DFT results

Crystal & Space group & Functional & Result \\
\hline
MgAg3 & P63/mmc & r²SCAN & interband ε2 (3 eV) 1.5; interband ε2 (5 eV) 3.6 \\
Sc$_2$Ir$_3$Al intermetallic & P6$_3$/mmc & r²SCAN & interband ε2 (0.5 eV) 80; interband ε2 (0.75 eV) 55; interband ε2 (1 eV) 46; interband ε2 (1.25 eV) 41; interband ε2 (1.5 eV) 31; interband ε2 (2 eV) 18 \\
Sc$_3$Mg$_3$In$_2$ intermetallic & Pm & r²SCAN & interband ε2 (0.5 eV) 49; interband ε2 (0.75 eV) 42; interband ε2 (1 eV) 31; interband ε2 (1.25 eV) 27; interband ε2 (1.5 eV) 24; interband ε2 (2 eV) 21 \\
barium silver bismuth oxide Ba$_4$AgBi$_3$O$_{12}$ & Im$\bar{3}$m & r²SCAN & interband ε2 (3 eV) 4.4; interband ε2 (5 eV) 1.3 \\
RhAl$_2$ intermetallic & I4/mmm & r²SCAN & interband ε2 (0.5 eV) 0.00; interband ε2 (0.75 eV) 0.07; interband ε2 (1 eV) 0.82; interband ε2 (1.25 eV) 2.2; interband ε2 (1.5 eV) 8.4; interband ε2 (2 eV) 13 \\
Ba$_4$PtAg$_3$ intermetallic & Pmm2 & r²SCAN & interband ε2 (0.5 eV) 23; interband ε2 (0.75 eV) 16; interband ε2 (1 eV) 16; interband ε2 (1.25 eV) 15; interband ε2 (1.5 eV) 14; interband ε2 (2 eV) 9.6 \\
MnNi$_3$ intermetallic & Cmmm & r²SCAN & interband ε2 (3 eV) 14; interband ε2 (5 eV) 7.8 \\
La$_6$GeSe$_3$S$_2$ & C2/m & r²SCAN+rVV10 & interband ε2 (3 eV) 4.4; interband ε2 (5 eV) 7.0 \\
Zr$_8$C$_4$N$_3$ & C2/m & r²SCAN & interband ε2 (3 eV) 8.9; interband ε2 (5 eV) 8.8 \\
Zr6TaRh5 & Immm & r²SCAN & interband ε2 (3 eV) 13; interband ε2 (5 eV) 12 \\
yttrium ruthenium germanide Y$_4$RuGe$_8$ & Pmm2 & r²SCAN & interband ε2 (0.5 eV) 78; interband ε2 (0.75 eV) 53; interband ε2 (1 eV) 36; interband ε2 (1.25 eV) 23; interband ε2 (1.5 eV) 17; interband ε2 (2 eV) 14 \\
barium calcium rhodium germanide BaCaRh$_2$Ge$_2$ & P4mm & r²SCAN+rVV10 & interband ε2 (3 eV) 11; interband ε2 (5 eV) 5.1 \\
Ca2Cu5Au5 & Pmmm & r²SCAN & interband ε2 (0.5 eV) 58; interband ε2 (0.75 eV) 25; interband ε2 (1 eV) 17; interband ε2 (1.25 eV) 18; interband ε2 (1.5 eV) 16; interband ε2 (2 eV) 9.3 \\
YScPt$_2$ intermetallic & P2$_1$/m & r²SCAN & interband ε2 (0.5 eV) 47; interband ε2 (0.75 eV) 39; interband ε2 (1 eV) 30; interband ε2 (1.25 eV) 24; interband ε2 (1.5 eV) 24; interband ε2 (2 eV) 17 \\
Y$_2$ZrPd$_9$ intermetallic & P4/mmm & r²SCAN & interband ε2 (0.5 eV) 9.8; interband ε2 (0.75 eV) 3.1; interband ε2 (1 eV) 5.4; interband ε2 (1.25 eV) 5.6; interband ε2 (1.5 eV) 5.1; interband ε2 (2 eV) 29 \\
yttrium palladium platinum boride Y$_2$Pd$_2$Pt$_4$B & I4/mmm & r²SCAN & interband ε2 (0.5 eV) 55; interband ε2 (0.75 eV) 35; interband ε2 (1 eV) 27; interband ε2 (1.25 eV) 24; interband ε2 (1.5 eV) 22; interband ε2 (2 eV) 24 \\